When tetragonal copper indium sulfide (110) deposited on cubic strontium titanate (110) is calculated with r2SCAN+rVV10, the work of interfacial separation is 1.14 J m-2, the minimum atom–atom distance between film and substrate is 2.23 Å and the interface dipole (ID) is 0.895 eV.
We ran r2SCAN+rVV10 on monoclinic tantalum diantimonide (001) deposited on cubic zinc selenide (100) and found that its minimum atom–atom distance between film and substrate is 2.60 Å and its interface dipole (ID) is -0.453 eV.
When Lu3Si5 deposited on indium arsenide (100) is calculated with r2SCAN with HSE06 band edges (remark: this method failed a lab check: a barrier's change between two contacts on one III–V crystal; this method failed a lab check: a barrier's change between two nitrides or other such compounds on Si or Ge), the barrier height ΦBn is -0.484 eV and the barrier height ΦBp is 0.733 eV.
We ran r2SCAN+rVV10 on monoclinic hafnium tritelluride (001) deposited on A15 Nb3Te (100) and found that its work of interfacial separation is 2.05 J m-2, its minimum atom–atom distance between film and substrate is 2.70 Å and its work function of HfTe3 minus that of Nb3Te is 1.17 eV.
We ran r2SCAN+rVV10 on Cmcm ZrSi2(010) on P21/m V2O5(001) (remark: this method failed a lab check: work of separation) and found that its work of interfacial separation is 2.91 J m-2.
We ran r2SCAN+rVV10 with HSE06 band edges on a bismuth selenide/tin disulfide van der Waals heterostructure and found that its barrier height for electrons going from SnS2 to Bi2Se3 is -0.518 eV.
We ran r2SCAN+rVV10 on Fm-3m Pt(100) on P-4m2 AlInAs2(001) [zincblende (100)] (remark: this method failed a lab check: work of separation) and found that its work of interfacial separation is 2.42 J m-2.
We ran r2SCAN+rVV10 with HSE06 band edges on monoclinic hafnium triselenide (10-1) with an orthorhombic nickel monosilicide (111) overlayer, lattice match 2 (remark: this method failed a lab check: a barrier's change between two metals on one substrate) and found that its barrier height ΦBn is 0.862 eV and its barrier height ΦBp is -0.0349 eV.
When cubic tantalum carbide (100) deposited on β-Mo2N (001), lattice match 2 is calculated with r2SCAN+rVV10, the work of interfacial separation is 2.62 J m-2, the minimum atom–atom distance between film and substrate is 2.16 Å and the work function of TaC minus that of Mo2N is -0.0343 eV.
When orthorhombic copper cadmium germanium sulfide (010) with a cubic MgPd (100) overlayer is calculated with r2SCAN+rVV10 with HSE06 band edges (remark: this method failed a lab check: a barrier's change between two metals on one substrate), the barrier height ΦBn is 0.549 eV and the barrier height ΦBp is 1.15 eV.
We ran r2SCAN+rVV10 with HSE06 band edges on orthorhombic iron diphosphide (101) with an orthorhombic SRO (010) overlayer (remark: this method failed a lab check: a barrier's change between two metals on one substrate) and found that its barrier height ΦBn is 0.534 eV and its barrier height ΦBp is 1.08 eV.
When rhombohedral RbDyS2 (10-14) deposited on cubic lead selenide (110) is calculated with r2SCAN+rVV10, the work of interfacial separation is 0.465 J m-2, the minimum atom–atom distance between film and substrate is 2.94 Å and the interface dipole (ID) is -0.718 eV.